Compound  Case  Theory  Remark  Size of the quadrupole coupling C_Q of ²H, mean over the 3 sites where it's bonded to 1 Zn [MHz]  Size of the quadrupole coupling C_Q of ²H, mean over the 9 sites where it's bonded to 2 Zn [MHz]
amorphous Ga-Zn oxide (Ga:Zn = 1:2)  H on metal at an O vacancy holding one H (charge -1; with two electrons trapped on metals)  HSE06 on r2SCAN geometries  such values missed their lab check, which had only other elements; a learned potential made the glass; some sites may ionize in a larger cell; some sites include a lasting rearrangement of the glass; most sites are probably less stable than at charge +1  0.071  0.058